Calculated properties

Crystal & Space group & Case & Functional & Remark & Result \\
\hline
beta-SiC & - & Re-on-Si substitution (ReSi), defect charge +1, spin moment 2 μB, concentration 1·10²⁰ cm⁻³, neglecting scattering by free electrons and holes & PBEsol (partly with r2SCAN force constants) + T-matrix and Boltzmann transport & the same calculation in r2SCAN missed its lab check on dopants that give free carriers; the defect's scattering is probably a little low; leaves out scattering by the defect's spin or reorientation & ⟨τph-def⁻¹⟩ at 2 THz 5.4 ns⁻¹; ⟨τph-def⁻¹⟩ at 3 THz 210 ns⁻¹; ⟨τph-def⁻¹⟩ at 4 THz 360 ns⁻¹; ⟨τph-def⁻¹⟩ at 6 THz 69 ns⁻¹; ⟨τph-def⁻¹⟩ at 8 THz 82 ns⁻¹; ⟨τph-def⁻¹⟩ at 12 THz 90 ns⁻¹ \\
α-Ga2O3 & R-3c & Cu on Ga's site, neutral, 2 unpaired electrons, 1e20 defects/cm³ & HSE06 (partly with r2SCAN force constants) + T-matrix and Boltzmann transport & the same calculation in r2SCAN missed its lab check; leaves out scattering by the defect's spin or reorientation & ⟨τph-def⁻¹⟩ at 1.5 THz 0.13 ns⁻¹; ⟨τph-def⁻¹⟩ at 2 THz 0.47 ns⁻¹; ⟨τph-def⁻¹⟩ at 3 THz 2.9 ns⁻¹; ⟨τph-def⁻¹⟩ at 4 THz 14 ns⁻¹; ⟨τph-def⁻¹⟩ at 6 THz 17 ns⁻¹; ⟨τph-def⁻¹⟩ at 8 THz 14 ns⁻¹ \\
zinc-blende Ge0.5Si0.5 & - & P interstitial (P_i), ordered model, q = -1, n_def = 1×10²⁰ cm⁻³, without phonon-carrier scattering & r2SCAN + T-matrix and Boltzmann transport & this method missed its lab check on dopants that give free carriers; the real, disordered material conducts heat much less well & ⟨τph-def⁻¹⟩ at 0.5 THz 0.22 ns⁻¹; ⟨τph-def⁻¹⟩ at 1 THz 16 ns⁻¹; ⟨τph-def⁻¹⟩ at 1.5 THz 60 ns⁻¹; ⟨τph-def⁻¹⟩ at 2 THz 29 ns⁻¹; ⟨τph-def⁻¹⟩ at 3 THz 98 ns⁻¹; ⟨τph-def⁻¹⟩ at 4 THz 84 ns⁻¹ \\
monoclinic ZrO2 & No. 14 & Ge-on-Zr substitution (GeZr), neutral defects at 1e20 cm⁻³ & r2SCAN + T-matrix and Boltzmann transport & this method missed its lab check; the host's anharmonic force constants fit less well than usual & ⟨τph-def⁻¹⟩ at 1.5 THz 1.3 ns⁻¹; ⟨τph-def⁻¹⟩ at 2 THz 4.6 ns⁻¹; ⟨τph-def⁻¹⟩ at 3 THz 62 ns⁻¹; ⟨τph-def⁻¹⟩ at 4 THz 85 ns⁻¹; ⟨τph-def⁻¹⟩ at 6 THz 79 ns⁻¹; ⟨τph-def⁻¹⟩ at 8 THz 120 ns⁻¹ \\
ZnInGaO4 & No. 160 & Pt-on-In substitution (PtIn), ordered model, q = +1, n_def = 1×10²⁰ cm⁻³, without phonon-carrier scattering & HSE06 (partly with r2SCAN force constants) + T-matrix and Boltzmann transport & the same calculation in r2SCAN missed its lab check on dopants that give free carriers; the defect's scattering is probably a little low; the real, disordered material conducts heat much less well & ⟨τph-def⁻¹⟩ at 0.5 THz 0.016 ns⁻¹; ⟨τph-def⁻¹⟩ at 1 THz 0.23 ns⁻¹; ⟨τph-def⁻¹⟩ at 1.5 THz 1.2 ns⁻¹ \\
tetragonal GeO2 & - & W-on-Ge substitution (WGe), net charge +1, 1 unpaired e⁻, 1E20 defects/cc, free-carrier scattering omitted & HSE06 (partly with r2SCAN force constants) + T-matrix and Boltzmann transport & the same calculation in r2SCAN missed its lab check on dopants that give free carriers; the defect's scattering is probably a little low; leaves out scattering by the defect's spin or reorientation & ⟨τph-def⁻¹⟩ at 1.5 THz 0.60 ns⁻¹; ⟨τph-def⁻¹⟩ at 2 THz 2.3 ns⁻¹; ⟨τph-def⁻¹⟩ at 3 THz 33 ns⁻¹; ⟨τph-def⁻¹⟩ at 4 THz 150 ns⁻¹; ⟨τph-def⁻¹⟩ at 6 THz 56 ns⁻¹; ⟨τph-def⁻¹⟩ at 8 THz 41 ns⁻¹ \\
zinc-blende InAs & - & Nb-on-In substitution (NbIn), net charge +1, 1 unpaired e⁻, 1E20 defects/cc, free-carrier scattering omitted & HSE06 (partly with r2SCAN force constants) + T-matrix and Boltzmann transport & the same calculation in r2SCAN missed its lab check on dopants that give free carriers; the defect's scattering is probably a little low; leaves out scattering by the defect's spin or reorientation; from a small supercell, whose images affect the defect strongly & ⟨τph-def⁻¹⟩ at 0.5 THz 0.11 ns⁻¹; ⟨τph-def⁻¹⟩ at 1 THz 3.9 ns⁻¹; ⟨τph-def⁻¹⟩ at 1.5 THz 38 ns⁻¹; ⟨τph-def⁻¹⟩ at 2 THz 55 ns⁻¹ \\
zinc-blende ZnSe & - & P-on-Se substitution (PSe), q = -1, n_def = 1 × 10²⁰ cm⁻³, no scattering by free carriers & HSE06 (partly with r2SCAN force constants) + T-matrix and Boltzmann transport & the same calculation in r2SCAN missed its lab check on dopants that give free carriers; the defect's scattering is probably a little low & ⟨τph-def⁻¹⟩ at 0.5 THz 0.011 ns⁻¹; ⟨τph-def⁻¹⟩ at 1 THz 0.24 ns⁻¹; ⟨τph-def⁻¹⟩ at 1.5 THz 1.8 ns⁻¹; ⟨τph-def⁻¹⟩ at 2 THz 16 ns⁻¹; ⟨τph-def⁻¹⟩ at 3 THz 49 ns⁻¹ \\
baddeleyite-type HfO2 & - & Au-on-Hf substitution (AuHf), q = -3, Au relaxed into a vacancy–Au_i-like complex, phonon–electron scattering omitted, n_def = 1 × 10^20 cm^-3 & r2SCAN + T-matrix and Boltzmann transport & this method missed its lab check on dopants that give free carriers; the defect's scattering is probably a little low; the host's anharmonic force constants fit less well than usual & ⟨τph-def⁻¹⟩ at 1.5 THz 85 ns⁻¹; ⟨τph-def⁻¹⟩ at 2 THz 150 ns⁻¹; ⟨τph-def⁻¹⟩ at 3 THz 120 ns⁻¹; ⟨τph-def⁻¹⟩ at 4 THz 110 ns⁻¹; ⟨τph-def⁻¹⟩ at 6 THz 140 ns⁻¹; ⟨τph-def⁻¹⟩ at 8 THz 160 ns⁻¹ \\
MgO & No. 225 & C interstitial (C_i), q = +4, n_def = 1 × 10²⁰ cm⁻³, no scattering by free carriers & r2SCAN + T-matrix and Boltzmann transport & this method missed its lab check on dopants that give free carriers; the defect's scattering is probably a little low & ⟨τph-def⁻¹⟩ at 2 THz 11 ns⁻¹; ⟨τph-def⁻¹⟩ at 3 THz 48 ns⁻¹; ⟨τph-def⁻¹⟩ at 4 THz 230 ns⁻¹; ⟨τph-def⁻¹⟩ at 6 THz 230 ns⁻¹; ⟨τph-def⁻¹⟩ at 8 THz 310 ns⁻¹; ⟨τph-def⁻¹⟩ at 12 THz 360 ns⁻¹ \\
c-In2O3 & - & Er on In's site, C2-symmetric In site, charge +2, no free-carrier scattering, 1e20 defects/cm³ & r2SCAN + T-matrix and Boltzmann transport & this method missed its lab check on dopants that give free carriers; the defect's scattering is probably a little low & ⟨τph-def⁻¹⟩ at 0.5 THz 0.089 ns⁻¹; ⟨τph-def⁻¹⟩ at 1 THz 1.4 ns⁻¹; ⟨τph-def⁻¹⟩ at 1.5 THz 8.3 ns⁻¹; ⟨τph-def⁻¹⟩ at 2 THz 35 ns⁻¹; ⟨τph-def⁻¹⟩ at 3 THz 99 ns⁻¹; ⟨τph-def⁻¹⟩ at 4 THz 90 ns⁻¹ \\
diamond cubic Si & No. 227 & B interstitial (B_i), q = -1, n_def = 1 × 10²⁰ cm⁻³, no scattering by free carriers & HSE06 (partly with r2SCAN force constants) + T-matrix and Boltzmann transport & the same calculation in r2SCAN missed its lab check on dopants that give free carriers; rough, as its electronic state depends on the k-points & ⟨τph-def⁻¹⟩ at 1 THz 0.30 ns⁻¹; ⟨τph-def⁻¹⟩ at 1.5 THz 1.8 ns⁻¹; ⟨τph-def⁻¹⟩ at 2 THz 8.4 ns⁻¹; ⟨τph-def⁻¹⟩ at 3 THz 120 ns⁻¹; ⟨τph-def⁻¹⟩ at 4 THz 140 ns⁻¹; ⟨τph-def⁻¹⟩ at 6 THz 120 ns⁻¹ \\
wurtzite ZnO & - & N interstitial (N_i), defect charge +1, spin moment 2 μB, concentration 1·10²⁰ cm⁻³, neglecting scattering by free electrons and holes & HSE06 (partly with r2SCAN force constants) + T-matrix and Boltzmann transport & the same calculation in r2SCAN missed its lab check on dopants that give free carriers; the defect's scattering is probably a little low; leaves out scattering by the defect's spin or reorientation; from a small supercell, whose images affect the defect strongly; the longest shear waves are probably too slow & ⟨τph-def⁻¹⟩ at 0.5 THz 0.018 ns⁻¹; ⟨τph-def⁻¹⟩ at 1 THz 0.25 ns⁻¹ \\
tetragonal rutile SnO2 & - & Be-on-Sn substitution (BeSn), charge state -2, off-center Be, free-carrier scattering neglected, defect concentration 1×10²⁰ cm⁻³ & HSE06 (partly with r2SCAN force constants) + T-matrix and Boltzmann transport & the same calculation in r2SCAN missed its lab check on dopants that give free carriers; the defect's scattering is probably a little low & ⟨τph-def⁻¹⟩ at 1.5 THz 4.6 ns⁻¹; ⟨τph-def⁻¹⟩ at 2 THz 16 ns⁻¹; ⟨τph-def⁻¹⟩ at 3 THz 85 ns⁻¹; ⟨τph-def⁻¹⟩ at 4 THz 94 ns⁻¹; ⟨τph-def⁻¹⟩ at 6 THz 150 ns⁻¹; ⟨τph-def⁻¹⟩ at 8 THz 110 ns⁻¹ \\
corundum (Al2O3) & - & Ni interstitial (Ni_i), neutral defects at 1e20 cm⁻³ & r2SCAN + T-matrix and Boltzmann transport & this method missed its lab check & ⟨τph-def⁻¹⟩ at 2 THz 59 ns⁻¹; ⟨τph-def⁻¹⟩ at 3 THz 20 ns⁻¹; ⟨τph-def⁻¹⟩ at 4 THz 190 ns⁻¹; ⟨τph-def⁻¹⟩ at 6 THz 160 ns⁻¹; ⟨τph-def⁻¹⟩ at 8 THz 150 ns⁻¹; ⟨τph-def⁻¹⟩ at 12 THz 170 ns⁻¹ \\